DFT results

compound; system; method; minimum Cl(molecule)–W(surface) distance [Å]; minimum Hf(molecule)–O(surface) distance [Å]; precursor Hf height relative to the top of the undisturbed layer (highest heavy atom) [Å]; q_Bader of the adsorbed molecule [e]
O-precovered W(110) (θ = 0.5 ML, threefold hollows, 2×1 structure); "HfCl4 adsorbed on a full inhibitor layer of (dimethylamino)trimethylsilane (bound by SiMe3(NMe2) → SiC3H9* + C2H6N*; 1.2 per nm²), less one molecule per cell,, simulation cell cross-section 1.70 nm²"; r2SCAN+rVV10; 2.56; 2.10; -1.1; -0.12